Computed values

We ran revTPSS on tetragonal Ru$_{5}$W$_{4}$Ti [P4/mmm] ((001) biaxial strain, ε = +2.4%) (remark: doubtful) and found that its E(ε) − E(0) is 21.33 meV atom⁻¹.
When Y3Sc2AlN6 [P3m1] (-3% biaxial strain in the (0001) plane) is calculated with MACE-MPA-0 (machine-learned potential), the E(ε) − E(0) is 31.16 meV atom⁻¹ and the average in-plane normal stress (+ tensile, − compressive) is -13.70 GPa.